Calculated properties

r2SCAN+rVV10//rev-vdW-DF2 run on CHCHC(C)CHCH adsorbed on the Si-terminated HfSi(210) surface (b < c < a) (remark: the same calculation in rev-vdW-DF2 missed its lab check) finished: formation energy referenced to gas-phase CH4 and H2 = 7.88 eV
ωB97M-V/SMD//B3LYP-D4 run on first activated complex formed when an aqueous NH2O⁻ ion breaks the silicon–germanium bond of the SiGe model compound SiH(GeH3)(OH)-GeH3, 3 further explicit waters, etchant at 1 mol/L, associative path; at this point: Si-O forms and H transfer finished: Si–Ge(leaving group) Wiberg bond index = 0.92, q_IAO(central Si) = 0.80 e, IAO charge on the leaving Ge = 0.16 e, Wiberg bond order of the Si–O bond being formed = 0.17
PBEsol ΔSCF on HSE06 geometries run on all-amorphous Al2O3-on-In3GaZn2O8 stack, Zn atom (bonded to 4 O at 1.91 to 2.05 Å; 1.7 Å from the defect's centre; 5.2 Å into the amorphous In3GaZn2O8 from the interface) at an O vacancy (charge +2; 5.2 Å into the amorphous In3GaZn2O8 from the interface) in a stack (remark: atoms' shifts narrowly missed their lab check; one small model of the interface; includes a wider rearrangement of the stack) finished: Zn 2p BE shift vs. the same atom without the defect = 0.51 eV, initial-state Zn 2p binding energy shift relative to the same atom in the defect-free structure = 0.55 eV, final-state (screening) contribution to the Zn 2p binding energy shift relative to the same atom in the defect-free structure = -0.04 eV
G0W0@ωB97X-D3(BJ)//ωB97X-D3(BJ) run on gaseous Ta(NtBu)Br2, name: dibromo(tert-butylimido)tantalum (remark: not checked against measurements) finished: ionization energy of occupied level 7, counted from the highest, degenerate levels grouped = 12.5 eV, ionization energy of occupied level 8, counted from the highest, degenerate levels grouped = 12.5 eV, ionization energy of occupied level 9, counted from the highest, degenerate levels grouped = 12.7 eV, ionization energy of occupied level 10, counted from the highest, degenerate levels grouped = 13.0 eV, ionization energy of occupied level 11, counted from the highest, degenerate levels grouped = 13.3 eV, ionization energy of occupied level 12, counted from the highest, degenerate levels grouped = 14.1 eV
optB88-vdW on rev-vdW-DF2 geometries run on bare rutile GeO2(110), ordered monolayer of the sulfonic acid C10H5F17O3S (R-SO3H → RSO3* + H*, R = 1H,1H,2H,2H-perfluorodecyl, H* on a surface anion), 3.74 molecules/nm², 2 per cell (remark: this kind of calculation missed its lab check; sensitive to the slab's thickness; such changes were mostly too negative) finished: ΔWF upon coating (vacuum-level offset, band bending not included) = -0.18 eV
PBE0-D3(BJ)//ωB97X-D3(BJ) run on MoBr4 + SiF2 → Mo(SiBrF2)Br3 (insertion, gas phase) (remark: the same calculation in ωB97M-V missed its lab check on transition metals' reaction enthalpies) finished: molar reaction enthalpy ΔrH at T = 298 K = -148.8 kJ/mol
PBEsol run on Nb/N co-doped BaZrO3 perovskite (1 Nb replacing Zr and 1 N replacing O per 8 f.u.), most favorable arrangement found, cell and ions relaxed, space group P4, pseudo-cubic axes with a ≤ b ≤ c, monodomain fixed-strain response at 0 K (remark: the same calculation in r2SCAN+rVV10 missed its lab check; a very soft mode makes the permittivity uncertain along one axis) finished: orientationally averaged static dielectric constant = 63.6, zero-frequency relative permittivity along a = 70.5, b-axis static dielectric constant = 70.5, static dielectric constant along c = 49.7
harmonic transition-state theory on optB88-vdW//rev-vdW-DF2 run on reaction Si2H6* → 2 SiH3* on Ni-terminated δ-Ni2Si(100) (axes b < a < c) precovered with 2.9 PF3 per nm², cell cross-section 1.05 nm^2 (remark: the same calculation in rev-vdW-DF2 missed its lab check on clean surfaces' barriers; the barrier may be too high, as the path starts above the reactants' lowest state; the saddle has no imaginary mode on a rigid slab; the layer rearranges into a higher form than its reference, and a lower one may exist; the barrier may be too low, as DFT didn't follow the whole path; an earlier saddle may be higher) finished: decadic logarithm of the reactive sticking coefficient at 300 °C in the absence of blocking by the layer = 0.0